Simulation summary

r²SCAN gives monoclinic Zr₂V₂CN₃ (space group Pm) a density of 6.646 g cm⁻³, an average nearest-neighbor distance ⟨d_NN⟩ of 2.107 Å, a lattice parameter along the a axis of 5.346 Å, a lattice constant b of 3.096 Å, a unit cell dimension c of 5.470 Å and a β angle of the conventional unit cell of 110.9 °.
r²SCAN gives tetragonal HfZrLiZn (space group P4mm) a density of 7.823 g cm⁻³, an average nearest-neighbor distance ⟨d_NN⟩ of 2.855 Å, a lattice parameter along the a axis of 3.301 Å, a unit cell dimension c of 6.663 Å and a ⟨d⟩ from the Li site to its 14 NNs of 3.056 Å.
Experiment gives unstrained AuIn2 (Fm-3m) a density of 10.3 g/cm³. r²SCAN predicts that blue gold (AuIn₂) ((110) in-plane biaxial strain of +0.5%) has a density of 9.934 g cm⁻³, an average nearest-neighbor distance ⟨d_NN⟩ of 2.846 Å, a minimum first-shell distance around In of 2.846 Å, a maximum first-shell bond length around indium of 2.855 Å and an out-of-plane strain ε_⊥ for the (110) orientation of -0.652 %.
r²SCAN predicts that cubic Ag₃PSe₄ (space group P4̄3m) has a density of 5.509 g cm⁻³, an average nearest-neighbor distance ⟨d_NN⟩ of 2.398 Å, a lattice parameter along the a axis of 5.868 Å and a ⟨d⟩ from the P site to its 4 NNs of 2.243 Å.
r²SCAN gives cubic Rb₂PdCuCl₆ (space group Fm3̄m) a density of 3.912 g cm⁻³, an average nearest-neighbor distance ⟨d_NN⟩ of 2.644 Å, a lattice parameter along the a axis of 9.796 Å and an average distance d_avg from Rb to the 12 nearest atoms of 3.463 Å.
r²SCAN predicts that V3W5 (space group Im-3m) (+0.75% biaxial strain in the (110) plane) has a density of 14.89 g cm⁻³, an average nearest-neighbor distance ⟨d_NN⟩ of 2.675 Å, a minimum first-shell distance around W of 2.675 Å, a maximum first-shell bond length around tungsten of 2.701 Å and an out-of-plane strain ε_⊥ for the (110) orientation of -0.719 %.
r²SCAN gives Cu3In2Ge (space group P6/mmm) a density of 7.774 g cm⁻³, an average nearest-neighbor distance ⟨d_NN⟩ of 2.624 Å, a lattice parameter along the a axis of 5.129 Å, a unit cell dimension c of 4.620 Å and a ⟨d⟩ from the Cu site to its 10 NNs of 2.636 Å.
r²SCAN predicts that monoclinic GeSn₃O₈ (space group C2/m) has a density of 6.756 g cm⁻³, an average nearest-neighbor distance ⟨d_NN⟩ of 1.964 Å, a lattice parameter along the a axis of 9.300 Å, a lattice constant b of 6.260 Å, a unit cell dimension c of 4.701 Å and a β angle of the conventional unit cell of 90.24 °.
r²SCAN predicts that Ga4AsP3 (space group I-42m) has a density of 4.450 g cm⁻³, an average nearest-neighbor distance ⟨d_NN⟩ of 2.371 Å, a lattice parameter along the a axis of 5.504 Å, a unit cell dimension c of 11.01 Å and a ⟨d⟩ from the P site to its 4 NNs of 2.366 Å.
r²SCAN gives monoclinic Cd₂Zn₂STe₃ (space group Pm) a density of 5.451 g cm⁻³, an average nearest-neighbor distance ⟨d_NN⟩ of 2.587 Å, a lattice parameter along the a axis of 7.492 Å, a lattice constant b of 4.345 Å, a unit cell dimension c of 7.622 Å and a β angle of the conventional unit cell of 108.9 °.
r²SCAN predicts that hexagonal Y₃RuAl₃Sn₂ (space group P6̄2m) has a density of 5.768 g cm⁻³, an average nearest-neighbor distance ⟨d_NN⟩ of 2.800 Å, a lattice parameter along the a axis of 7.230 Å, a unit cell dimension c of 4.364 Å and a ⟨d⟩ from the Y site to its 11 NNs of 3.241 Å.
r²SCAN predicts that monoclinic Y₂BiSbTe₆ (space group Pm) has a density of 6.319 g cm⁻³, an average nearest-neighbor distance ⟨d_NN⟩ of 3.011 Å, a lattice parameter along the a axis of 8.398 Å, a lattice constant b of 4.466 Å, a unit cell dimension c of 8.946 Å and a β angle of the conventional unit cell of 93.81 °.
r²SCAN gives orthorhombic TiRu₂PtAl₂ (space group Cmmm) a density of 9.924 g cm⁻³, an average nearest-neighbor distance ⟨d_NN⟩ of 2.592 Å, a lattice parameter along the a axis of 4.283 Å, a lattice constant b of 12.52 Å, a unit cell dimension c of 3.115 Å and a ⟨d⟩ from the Pt site to its 8 NNs of 2.648 Å.
r²SCAN predicts that hexagonal LuC₈ (space group P6/mmm) has a density of 5.022 g cm⁻³, an average nearest-neighbor distance ⟨d_NN⟩ of 1.552 Å, a lattice parameter along the a axis of 4.999 Å, a unit cell dimension c of 4.141 Å and a ⟨d⟩ from the Lu site to its 12 NNs of 2.532 Å.
r²SCAN predicts that rhombohedral V₃C₂ (space group R3̄c) has a density of 5.776 g cm⁻³, an average nearest-neighbor distance ⟨d_NN⟩ of 1.995 Å, a lattice parameter along the a axis of 5.060 Å, a unit cell dimension c of 13.75 Å and a ⟨d⟩ from the V site to its 4 NNs of 2.031 Å.
r²SCAN predicts that orthorhombic Mg₂CdO₃ (space group Immm) has a density of 5.407 g cm⁻³, an average nearest-neighbor distance ⟨d_NN⟩ of 2.114 Å, a lattice parameter along the a axis of 3.082 Å, a lattice constant b of 4.441 Å, a unit cell dimension c of 9.380 Å and a ⟨d⟩ from the Mg site to its 6 NNs of 2.166 Å.
r²SCAN+rVV10 gives NiPS (space group P3m1) a density of 4.637 g cm⁻³, an average nearest-neighbor distance ⟨d_NN⟩ of 2.243 Å, a lattice parameter along the a axis of 3.401 Å, a unit cell dimension c of 4.352 Å and a ⟨d⟩ from the S site to its 3 NNs of 2.271 Å.
r²SCAN predicts that rhombohedral KNaLiSb (space group R3m) has a density of 2.398 g cm⁻³, an average nearest-neighbor distance ⟨d_NN⟩ of 3.075 Å, a lattice parameter along the a axis of 5.032 Å, a unit cell dimension c of 18.07 Å and a ⟨d⟩ from the Sb site to its 6 NNs of 3.005 Å.
r²SCAN gives tetragonal TiPdIrAu (space group I4̄m2) a density of 14.77 g cm⁻³, an average nearest-neighbor distance ⟨d_NN⟩ of 2.765 Å, a lattice parameter along the a axis of 4.001 Å, a unit cell dimension c of 7.633 Å and a ⟨d⟩ from the Ir site to its 12 NNs of 2.786 Å.
In experiments on BiSBr (Pnma), the density is 6.83 g/cm³ (298 K, X-ray). r²SCAN+D3(BJ) predicts that BiSBr (space group P-1) has a density of 6.315 g cm⁻³, an average nearest-neighbor distance ⟨d_NN⟩ of 2.766 Å and an average distance d_avg from Bi to the 5 nearest atoms of 2.836 Å.
r²SCAN gives YPdZn4 (space group R3m) a density of 7.629 g cm⁻³, an average nearest-neighbor distance ⟨d_NN⟩ of 2.721 Å, a lattice parameter along the a axis of 5.157 Å, a unit cell dimension c of 12.96 Å and an average distance from the Zn site to its first coordination shell of 2.823 Å.
r²SCAN predicts that orthorhombic CaIrAg (space group Imma) has a density of 9.741 g cm⁻³, an average nearest-neighbor distance ⟨d_NN⟩ of 2.832 Å, a lattice parameter along the a axis of 5.268 Å, a lattice constant b of 5.501 Å, a unit cell dimension c of 8.006 Å and a ⟨d⟩ from the Ag site to its 12 NNs of 2.978 Å.
r²SCAN gives rhombohedral BaCdO₂ (space group R3̄m) a density of 7.057 g cm⁻³, an average nearest-neighbor distance ⟨d_NN⟩ of 2.501 Å, a lattice parameter along the a axis of 3.645 Å, a unit cell dimension c of 17.28 Å and a ⟨d⟩ from the Ba site to its 6 NNs of 2.663 Å.
r²SCAN+rVV10 predicts that Sn2Zn2S2TeSe (space group Pm) has a density of 5.069 g cm⁻³, an average nearest-neighbor distance ⟨d_NN⟩ of 2.567 Å, a lattice parameter along the a axis of 4.165 Å, a lattice constant b of 4.077 Å, a unit cell dimension c of 12.32 Å and a β angle of the conventional unit cell of 90.23 °.